Calculations on RuCoSi₄ (ruthenium cobalt silicide) in P4/mmm with DFT-PBE yield a bulk modulus of 170 GPa.